Simulation summary

An O atom (bonded to 1 In, 1 Ga and 1 Zn; 3.88 Å from the defect) at interstitial H (charge -1; as a hydroxyl; nearest metals In at 2.6 Å, Zn at 2.6 Å, Ga at 3.0 Å, Ga at 3.0 Å and Ga at 3.1 Å) in low-density a-InGaZnO4 (ρ = 5.24 g/cm³) was studied in HSE06 on r2SCAN geometries (remark: such values missed their lab check; a learned potential made the glass; metals trap two of the electrons, and in HSE06 such forms are almost never as stable as charge +1), where its C_Q(¹⁷O) equals -4.06 MHz.